DFT results

According to r2SCAN meta-GGA, the C interstitial at SiO₂/4H-SiC interfaces on the two polar faces (2.4 Å into the 4H-SiC from interface 2, the C face, (000-1), of 4H-SiC against SiO2, bonded to 2 C at charge +2, bonded to 2 C + 2 Si at charge -2) (remark: one site in one model; shallow levels aren't counted) has a stable charge state in the p-type limit (EF at the top of the 4H-SiC valence band) of 2 e and a q at EF = E_CBM (4H-SiC) of -1 e.